Computed values

MgNi(TeO3)2 [C2/c, No. 15]
functional: r2SCAN+U
net moment: 0.00 μB per atom

BaSr2Au [R-3m]
functional: r2SCAN
net moment: 0.00 μB per atom

LaCrSbO6 [Cc, No. 9]
functional: r2SCAN+U
net moment: 0.00 μB per atom

CrFeNi2 [P4/mmm, No. 123]
functional: r2SCAN
net moment: 0.03 μB per atom

BaCaRh2Si2 [P4mm, No. 99]
functional: r2SCAN+rVV10
net moment: 0.06 μB per atom

Tl3YbS3 [P21/m, No. 11]
functional: r2SCAN+rVV10
net moment: 0.00 μB per atom

B20-type MnGe
functional: r2SCAN
net moment: 0.00 μB per atom
measured: saturation moment per atom = 0.95 μB (B20, in a saturating field, 5 K, approximate; field-induced technical saturation above about 13 T, helimagnet, magnetization curves)

Sr5Ca2Zn [Pbam, No. 55]
functional: r2SCAN
net moment: 0.00 μB per atom

Cu2AsO4 [I41/amd, No. 141]
functional: r2SCAN+U
net moment: 0.14 μB per atom

Ti3Mn2Ga6 [Pmmn, No. 59]
functional: r2SCAN
net moment: 0.00 μB per atom

Fe3Ni3P2 [C2]
functional: r2SCAN
net moment: 0.00 μB per atom

HfTa2Fe3 [P4/mmm, No. 123]
functional: r2SCAN
net moment: 0.20 μB per atom

Zr6NiZn5 [Immm, No. 71]
functional: r2SCAN
net moment: 0.16 μB per atom

HfTiNb [C2/m, No. 12]
functional: r2SCAN
net moment: 0.00 μB per atom

Rb3Bi2USe6 [C2/m, No. 12]
functional: r2SCAN+rVV10
net moment: 0.00 μB per atom

MnCr2F8 [I-42m, No. 121]
functional: r2SCAN+U
net moment: 1.00 μB per atom